Computed values

gaseous TiCl2I⁻, triplet, anion of: dichloroiodotitanium
functional: ωB97M-V//ωB97X-D3(BJ)
remark: the singlet is spin-contaminated, so the true gap is probably about twice this
electronic energy of the singlet relative to the triplet: 0.31 eV

gaseous Ti(OtBu)2, name: bis(tert-butoxo)titanium
functional: PBE0-D3(BJ)//ωB97X-D3(BJ)
remark: the singlet is spin-contaminated, so the true gap is probably about twice this
electronic energy of the singlet relative to the triplet: 0.47 eV